First-principles data

Compound  Space group  Functional  Remark  Result
Al2SiSe  I-42d  PET-OMat-S (machine-learned potential)  -  bulk elastic modulus 58 GPa
tetragonal Fr₂CsScF₆  I4/m, #87  DFT-HSE06  doubtful: it includes the strain energy of another functional's geometry  formation energy referenced to the I4/m phases of Fr₃ScF₆ and Cs₃ScF₆ -6.190 meV atom⁻¹
Ba3MgO4  Pm-3m  DFT-HSE06  -  mh* (harmonic average over directions) 0.823 m0
orthorhombic Rb₂LiSb  Cmcm, #63  DFT-HSE06  -  calculated bandgap 1.30 eV